## Rb2PdBr4Cl2 [I4/mmm], neutral Pd-on-Br antisite, 36-atom cell, from the pure elements
r2SCAN results
remark: doubtful
formation energy: 0.49 eV

## hexagonal Be2Zr [No. 191]
LDA results
density of states within about 0.2 eV of the Fermi level: 0.667 states/eV per atom
mean Fermi velocity: 3.925 10⁵ m/s

## monoclinic Pb3SSeTe (100) surface [No. 12], film thickness 19.5 Å
r2SCAN+rVV10 results
ionization energy: 4.61 eV

## tetragonal MgSc2Zr [No. 123], hafnium incorporated on the zirconium sublattice (Hf_Zr), site fraction 1/8
PBEsol results
density of states within about 0.4 eV of the Fermi level: 1.087 states/eV per atom

## Mn2Ta2O7 [C2/m], P substituting for Ta, 1 in 6
HSE06 results
remark: not the ground state
substitution energy: 1.70 eV

## orthorhombic Mg2Rh (001) surface [No. 63], film thickness 13.4 Å
PET-OMAD-S (machine-learned potential) results
surface energy: 0.83 J/m2

## rhombohedral SiSbTe3 [No. 148]
SevenNet-l3i5+D3(BJ) (machine-learned potential) results
elastic constant C44: 18.02 GPa
Poisson's ratio (Hill average): 0.279

## hexagonal Sr2Au3Al6 (10-10) surface [No. 189], film thickness 13.7 Å
PET-OMAD-S (machine-learned potential) results
surface energy: 0.96 J/m2

## Mg2Cd2S3Se [Cmmm], neutral S vacancy (next to 2 Cd and 4 Mg), 32-atom cell
r2SCAN results
mean outward shift of the defect site's first shell of neighbours: -0.176 Å
largest shift of a host atom: 0.954 Å

## tetragonal ScCo4Sb2 (100) surface [No. 136], film thickness 7.3 Å
LDA results
work function: 4.75 eV

## tetragonal AuAg4Zn4 (110) surface [No. 139], film thickness 6.2 Å
AM05 results
remark: doubtful: it includes the strain energy of another functional's geometry
surface energy: 1.32 J/m2

## hexagonal Sc2Se [No. 194], zirconium incorporated on the scandium sublattice (Zr_Sc), site fraction 1/16
LDA results
remark: doubtful: it includes the strain energy of another functional's geometry
substitution energy: 0.16 eV

## orthorhombic CdZn2S3 (100) surface [No. 44], film thickness 9.7 Å
r2SCAN results
electron affinity: 3.73 eV

## trigonal Pt2Ga2Al (11-20) surface [No. 164], film thickness 12.7 Å
PET-OMAD-S (machine-learned potential) results
surface energy: 1.18 J/m2

## tetragonal CaY5Ru4 (101) surface [No. 123], film thickness 10.0 Å
r2SCAN results
surface energy: 1.65 J/m2

## rhombohedral Ca4RhAg3 (10-10) surface [No. 166], film thickness 4.4 Å
r2SCAN results
mean distance to the nearest neighbour: 2.834 Å
distance between the film's outermost nuclei: 4.233 Å
shortest distance between two atoms: 2.692 Å